trigonal Mg6S3SeTe2 (P31m, #157), -0.5% (0001) biaxial strain; DFT (PBE); computed E_gap: 1.93 eV
rhombohedral FeGe4Mn3 (R3, #146), at 2 gigapascals; DFT (PBE); mean atomic volume: 13.1 Å³/atom